Simulation summary

Q: What does PBEsol give for the band of the Si-H stretch of SiH bonded to three Si (2 modes per cell) at the reacting site before the step SiH3Cl(g) → SiH3* + Cl* (at two bonded surface atoms (bare Si and bare Si)) on otherwise H-covered Si(110) (1.3 nm² cell)?
A: The harmonic wavenumber (intensity-weighted mean) is 2082 cm-1.

Q: What does HSE06 at r2SCAN's lattice give for the (O_{i}–O_{i}) defect complex in alpha-quartz SiO2 (charge 0, C1 symmetry, local vibrational mode: the only one, mainly a stretch of O-O) (remark: its lab check passed, but had no case like this)?
A: The harmonic wavenumber is 1748 cm-1.